HfSnO4 (Pmmm, No. 47); Boltzmann equation in the hybrid HSE06; κ_C/(κ_P + κ_C) at 300 K (phonon BTE, HSE06) 1.25 %; ratio of largest to smallest principal lattice thermal conductivity at 300 K from the phonon Boltzmann equation at the HSE06 level 1.82; smallest eigenvalue of κ_lat (HSE06, phonon BTE, T = 300 K) 21.49 W/(m·K); mean relative phonon linewidth at 300 K (BTE, HSE06) 1.06 %; orientationally averaged κ_ph at T = 300 K from the BTE with HSE06 force constants 28.33 W/(m·K); orientation-averaged phonon thermal conductivity at 300 K for a crystallite size of 20 nm, calculated with the HSE06 hybrid functional 8.9 W/(m·K)